{"formula": "amorphous SiO2 film surface with an areal OH density of 4.1/nm²", "case": "reaction O-[C3H9Si]* + Ir(acac)3 → O-Ir(acac)2* + [C3H9Si]acac (Ir(acac)3 = tris(acetylacetonato)iridium) at a full inhibitor layer of (dimethylamino)trimethylsilane (bound by SiMe3(NMe2) + H* → SiC3H9* + C2H7N; 2.8 per nm²), 1.45 nm² cell", "xc": "r2SCAN+rVV10", "remark": "not checked against measurements; crowded by its periodic images; from a constrained structure, not a true saddle; one patch of a glass that a learned potential made; the slab has a lower form", "energy barrier with respect to the adsorbed state [eV]": 5.01}
{"formula": "otherwise H-covered Si(001)-2×1 under −1.5% in-plane strain", "case": "reaction Cl* + H* → HCl(g) (recombinative desorption) at the two atoms of one dimer (Si-Cl and Si-H), 2.29 nm² cell", "xc": "ωB97M-V//r2SCAN+rVV10", "remark": "r2SCAN+rVV10 missed its lab check on barriers; the saddle may be that of another motion", "activation energy [eV]": 2.84, "barrier for the back reaction of the adsorbed products [eV]": 0.00, "effective energy barrier including the desorption step (largest climb from any state to any later state) [eV]": 3.17}
{"formula": "Si0.5Ge0.5(100) (2×1) reconstruction with one H on each atom of the dimers", "case": "etch step (*Si)SiF3 + HF(g) → *SiH + SiF4(g) (HF breaking the last Si-Si back bond; once the site has reacted with 2 HF), at a site where one Si atom starts bonded to F at 1.58, F at 1.59, F at 1.59, Si at 2.33 Å, 1.22 nm² cell", "xc": "ωB97M-V//r2SCAN+rVV10 with a CCSD(T) cluster correction", "remark": "r2SCAN+rVV10 missed its lab check on barriers; one random arrangement of the alloy", "reaction barrier with respect to the adsorbed reactant [eV]": 1.87, "energy of the TS referenced to the separated reactants [eV]": 1.59, "ETS − E_products(ads) [eV]": 3.45}